Simulation summary

According to PET-OMat-S (machine-learned potential), A15 trichromium silicide (remark: without LO-TO splitting) has an ω_max(Γ) of 411 1/cm.
At the PET-MAD-S 1.6 (machine-learned potential) level, HfZrCS in #186 shows a volume of 15.2 A^3/atom.
According to WC, Ga4Al2P3As3 in #115 has a calculated direct gap Eg,dir of 1.266 eV.
According to SevenNet-l3i5 (machine-learned potential), CrIr3 in P2/m (remark: not the ground state) has a highest Γ-point phonon frequency of the simulation cell of 273.4 1/cm.
At the PET-OMat-S (machine-learned potential) level, SrPbSO6 in P312 (remark: without LO-TO splitting) shows an ω_max(Γ) of 664 1/cm.
According to DFT-PBEsol, MoN2 (molybdenum dinitride) in #194 (uniaxial strain ∥ [11-20]: +2.4%) has a calculated band gap of 0.94 eV.
According to DFT-PBEsol, Y4AsS3 in #139 (with the lattice vectors of Y4SbS3) has a phonon-limited in-plane resistivity ρab at 300 K of 26.27 μΩ·cm, a phonon-induced electrical resistivity in the c direction at 300 K of 26.34 μΩ·cm, an e-ph coupling constant of 0.522 and an electron mean free path λ (300 K) of 5.208 nm.
According to DFT-PBEsol, NbZrW in Imma (on the lattice of NbVW) has an electron-phonon resistivity at 300 K of 30.1 μΩ·cm.
According to PET-OMat-S (machine-learned potential), TaNb5N6 in #189 has a volume of 10.9 A^3/atom.
At the AM05 level, La2Al2SeS3 in #6 shows a CBM effective mass of 0.59 mₑ.
At the DFT-HSE06 level, GaBP2 in #156 ((0001) biaxial strain, ε∥ = +3%, ε⊥ = 0) (remark: without LO-TO splitting) shows an ω_max(Γ) of 741 1/cm.
According to DFT (LDA), Sn2CSi5 in #111 has a volume of 19.8 A^3/atom.